First-principles data

DFT (PBEsol) predicts that orthorhombic YCu2Al2 (space group No. 69) has an electronic density of states near the Fermi level (within about 0.4 eV) of 0.499 states/eV per atom.
r2SCAN meta-GGA gives neutral antisite N on the C sublattice (N_C) in rhombohedral Y8C3N (space group No. 166) (24-site supercell) an electronic density of states near the Fermi level (within about 0.4 eV) of 0.695 states/eV per atom.
r2SCAN meta-GGA predicts that a neutral Si-site vacancy (V_Si) (site 8 of 8) in rhombohedral SnGe5Si8 (space group No. 160) (42-site supercell) (remark: doubtful: a label or description may not fit the structure that was computed) has an electronic density of states near the Fermi level (within about 0.4 eV) of 0.139 states/eV per atom.
optB88-vdW predicts that Pb substituting for Zr (14-fold site) in Zr3AlN (space group Cmcm) (16.7% Pb) has an electronic density of states near the Fermi level (within about 0.4 eV) of 0.615 states/eV per atom.